## a-InGaZnO4 with an OH site density of 6.9 sites/nm², reaction [C6H6N]* + Hf(NMe2)4 → NMe2* + [C6H6N]Hf(NMe2)3 (Hf(NMe2)4 = tetrakis(dimethylamido)hafnium) at a full inhibitor layer of aniline (bound by aniline + OH* → C6H6N* + H2O; 4.3 per nm²), less one molecule per cell,, surface cell area 1.16 nm²
rev-vdW-DF2//r2SCAN+rVV10 results
remark: not checked against measurements; may be too low, as electrons probably enter the slab's coarsely sampled conduction band; one patch of a glass that a learned potential made; the slab has a lower form
transition-state level, with the zero of energy at the separated reactants: 1.87 eV
transition-state energy relative to the adsorbed state: 2.67 eV
energy change of reaction from isolated reactants to adsorbed products: 0.34 eV
overall reaction energy, separated reactants to separated products: 0.39 eV

## hydroxylated monoclinic HfO2(-111), with 2.3 terminal OH and 2.3 bridging OH per nm², surface Hf atom (bonded to 6 O, and to N of the adsorbate; 1.6 Å below the adsorbate-free surface's top heavy atom) beside the adsorbed product of the step (O)2Hf(NMe2)2* + H2O → (O)2Hf(NMe2)(OH)* + HNMe2 (earlier: Hf(NMe2)4 binds at O-H and loses NMe2 as HNMe2, then the grafted group loses NMe2 as HNMe2 to another O-H), coverage 0.76 per nm²
r2SCAN+rVV10 results
remark: the product may have lower forms
smallest bonded Hf–O distance: 2.08 angstrom
maximum Hf–O bond length: 2.26 angstrom
Hf(surface)-N(adsorbate) bond distance: 2.37 angstrom

## amorphous SiO2 after drying, with exposed, strained Si and a free OH coverage of 1.4 per nm², reaction O-H* + HfCl4 → O-HfCl3* + HCl at a full inhibitor layer of aniline (bound by aniline → C6H6N* + H*; 1.4 per nm²), less one molecule per cell,, 1.45 nm² periodic slab, gas held at 10 Pa
transition-state theory on rev-vdW-DF2//r2SCAN+rVV10 results
remark: not checked against measurements; one patch of a glass that a learned potential made; the slab has a lower form; with estimated vibrations
log10 k_fwd (k_fwd in s⁻¹, adsorbed reactant) at 250 °C: 2.5

## RuH2(PF3)* on Ru(0001)
r2SCAN+rVV10//rev-vdW-DF2 results
remark: the same calculation in rev-vdW-DF2 missed its lab check
E_f (vs. Ru(s), HF(g), PH3(g), H2(g)): -2.86 eV

## the gas-phase dissociative ionization e⁻ + MoClBr → MoCl⁺ + Br + 2 e⁻
B2GP-PLYP-D3(BJ)//ωB97X-D3(BJ) results
remark: not checked against measurements
thermochemical reaction threshold ΔE(0 K): 11.43 eV

## F2 on unpassivated, bare Rh(111), coverage 1.01 per nm², reacted: split into 2 × F (on Rh), 1 F-F bond opened
r2SCAN+rVV10 results
remark: this method missed its lab check
adsorption energy with surface reaction, referenced to the gas-phase molecule (exothermic negative): -5.72 eV

## thermal atomic layer deposition of Mo on the (110) face of molybdenum from allyldicarbonyl(cyclopentadienyl)molybdenum(II) and then H2O2, doses: 10 Pa for 2 s then 100 Pa for 10 s, with 5 s purges
a mean-field microkinetic model on RPBE//rev-vdW-DF2 (worse than guessing on published processes) results
remark: this model missed its lab check; the precursor already loosens a ligand as it lands; the model has no sink for the precursor's carbon, so any that stays limits growth; saturation is unsure, as dense layers rebuild the surface; self-limited growth
net Mo GPC at 400 °C: 1.3 atoms/nm²

## ordered Sc0.125Al0.875N (Cm), H_{i}, ordered phase of the alloy
hybrid DFT (HSE06) results
remark: a lower state may be missing; the host's gap may be too narrow
(-/+) thermodynamic transition level above the valence band edge: 3.33 eV
(-/+) thermodynamic transition level below the conduction band edge: 2.05 eV

## reaction chd* → cyclo[CH2CHCHCHCHCH]* + H* on C49-TiSi2(021), chd: 1,3-cyclohexadiene
non-spin-polarized r2SCAN+rVV10//rev-vdW-DF2 in VASP results
remark: the same calculation in rev-vdW-DF2 missed its lab check; these minima needn't be the lowest
forward barrier height from the neighboring reactant-side minimum to the saddle point: 0.101 eV
reverse activation energy relative to the adjacent product-side local minimum: 0.564 eV

## molybdenum monophosphide (P-6m2), free-standing 0.8 nm thick (0001) film, conduction along [1-100] at 300 K, 5 layers of atoms, each face ending in phosphorus
PBEsol on rescaled r2SCAN geometries results
remark: not checked against measurements
width-normalized ballistic conductance: 8.51 G₀/nm
G_ballistic/A: 0.835 ×10¹⁵ S/m²
Sharvin conductance per unit area relative to the bulk value: 1.35
ratio of electrical conductivity to that of the bulk for a common constant relaxation time: 0.576

## reaction Ir(C2H4)2(acac)* + H* → Ir(C2H4)2* + Hacac* on Ir(111), Hacac: acetylacetone (enol), acac: acetylacetonate
harmonic transition-state theory on r2SCAN+rVV10//rev-vdW-DF2 results
remark: the same calculation in rev-vdW-DF2 missed its lab check on barriers; only an estimate, as no saddle converged
log10 of the forward rate constant in s⁻¹ at 200 °C, per site at unit coverages: 8.8
log10 of the forward rate constant in s⁻¹ at 300 °C, per site at unit coverages: 9.7
log10 of the forward rate constant in s⁻¹ at 400 °C, per site at unit coverages: 10.4
log10(k_rev/s⁻¹) at 300 °C, per site at unit coverages: 5.0

## an isolated pair of neutral Nb atoms, lowest electronic state found, spin-unrestricted
scalar-relativistic r2SCAN results
total spin squared ⟨S²⟩ at an interatomic distance of 0.3 Å: 0.00
total spin squared ⟨S²⟩ at an interatomic distance of 0.35 Å: 2.01
total spin squared ⟨S²⟩ at an interatomic distance of 0.4 Å: 2.00
total spin squared ⟨S²⟩ at an interatomic distance of 0.45 Å: 0.65
total spin squared ⟨S²⟩ at an interatomic distance of 0.5 Å: 0.61
total spin squared ⟨S²⟩ at an interatomic distance of 0.6 Å: 0.00